Calculated properties

Compound; Space group; Theory; Result; expt.
SnIn2Na; P4/mmm; PBEsol with the coupling to phonons; Sommerfeld coefficient 6.09 mJ/(mol K²); -
alpha-tin monosulfide; Pnma; HSE06; calculated minimum direct band gap 1.48 eV; smallest direct gap 1.3 eV (orthorhombic, approximate)
KNaPdTe2; Cmc21; DD-r2SCANH with spin-orbit coupling; calculated band-gap energy 1.44 eV; -
NaLiZnSe2; P3m1; HSE06; total magnetic moment per atom 0.00 μB per atom; -
Ba2As3P4Br; P21/m; r2SCAN+rVV10; formation energy from the elements -0.88 eV/atom; -
OsWTi; P4mm; r2SCAN; formation energy from the elements -0.39 eV/atom; -
uranium(VI) oxide; Cmmm; r2SCAN+rVV10; formation energy from the elements -3.05 eV/atom; UO3 (orthorhombic): formation enthalpy -1223.8 kJ/mol (298 K)
BaSe2H2; P212121; r2SCAN+rVV10; calculated band-gap energy 3.45 eV; -
Li2CaAl; Fm-3m; PBE; volume per atom 21.0 Å^3/atom; -
NpNa3K2O6; C2/m; r2SCAN; "density ρ 4.27 g/cm3; atomization energy per atom 4.40 eV/atom"; -
Li4MoO5; I4; r2SCAN; formation energy from the elements -2.27 eV/atom; -
ordered AgTe0.25Se0.75S; P1; r2SCAN; "density ρ 5.28 g/cm3; formation energy ΔEcp relative to the most competing phases 56 meV/atom; atomization energy per atom 2.79 eV/atom"; -
CuPt2Li; Pmm2; r2SCAN; "density ρ 14.04 g/cm3; atomization energy per atom 4.61 eV/atom; Fermi-level density of states 0.341 per eV per atom"; -
SnNaRbO3; C2/c; r2SCAN+rVV10; total magnetic moment per atom 0.00 μB per atom; -
Zr2MgCF4; R-3m; r2SCAN+rVV10, from the optical spectrum; intraband plasma frequency 3.76 eV; -
In3TlTe2; P3m1; r2SCAN+rVV10; "density ρ 7.06 g/cm3; atomization energy per atom 2.82 eV/atom; Fermi-level density of states 0.23 per eV per atom"; -